First-principles data

CoAl2 (Fm-3m), on the lattice of PtAl2
functional: r2SCAN meta-GGA
minimum optical phonon frequency ω$_{min}$ at the Γ point (imaginary modes negative): 196.6 cm^-1

Ba$_{4}$Se$_{2}$STe (Pmmm)
functional: DFT (PBEsol)
B$_{0}$: 39 GPa

Cd5SSeTe3 (R3m), +1.6% uniaxial strain along [0001], other dimensions held
functional: HSE06 hybrid DFT
remark: without LO-TO splitting
highest Γ-point phonon frequency: 264 cm^-1

Sr$_{2}$SbAs$_{5}$ (Cm)
functional: r2SCAN meta-GGA
remark: doubtful
hole conductivity effective mass (directional harmonic mean): 0.449 m0

As$_{2}$SSe$_{2}$ (R$\bar{3}$m), +3% equibiaxial strain in (0001)
functional: rVV10
remark: without LO-TO splitting
highest Γ-point phonon frequency: 231 cm^-1

RhNaCs$_{2}$Cl$_{6}$ (Fm$\bar{3}$m)
functional: r2SCAN meta-GGA
hole conductivity effective mass (directional harmonic mean): 3.469 m0

BaPdCuGa (R3m)
functional: r2SCAN meta-GGA
DOS near E$_{F}$ (about ±0.2 eV): 0.585 states/eV per atom
Fermi-surface average of v$_{F}$: 5.282 10⁵ m/s

TiMn2O6 (P-31m)
functional: r2SCAN meta-GGA
remark: not the ground state
average volume per atom: 9 Å³ per atom

rutile MgF$_{2}$, applied [001]–[110] shear of +1.5%
functional: optB88-vdW
computed minimum direct band gap: 6.874 eV
measured: unstrained MgF2 (P42/mnm): band gap = 12.2 eV

As$_{2}$Sb$_{2}$S$_{3}$Te$_{3}$ (R$\bar{3}$m)
functional: rVV10
remark: without LO-TO splitting
highest Γ-point phonon frequency: 247 cm^-1

GaAlTe$_{3}$ (Cc)
functional: PET-OMat-S (machine-learned potential)
minimum optical phonon frequency ω$_{min}$ at the Γ point (imaginary modes negative): 35.34 cm^-1

InSc$_{2}$N$_{3}$ (P$\bar{3}$m1), at 8 GPa
functional: evGW0@PBEsol
computed minimum direct band gap: 3.470 eV

Zr$_{2}$ScAl (P4mm)
functional: AM05
E$_{form}$: -0.2 eV atom⁻¹

AlInLi$_{2}$Se$_{4}$ (I$\bar{4}$)
functional: r²SCAN+D4
average volume per atom: 24 Å³ per atom

W$_{2}$Ti$_{2}$CN$_{3}$ (Pmm2)
functional: PET-OMAD-S (machine-learned potential)
B$_{0}$: 294 GPa

pyrite-type GeN$_{2}$ (Pa$\bar{3}$)
functional: DD-r²SCANH
computed energy gap: 4.1 eV